* SnS:Na ([Na] = 10^20 cm⁻³, growth temperature 700 °C, anion share 0.7): r2SCAN log10 of the hole concentration in cm⁻³ 20.34, compensating charge density (log10 of the value in cm⁻³) 15.89
* MnP-type molybdenum monoarsenide (space group Pnma): r²SCAN E_form -0.27 eV per atom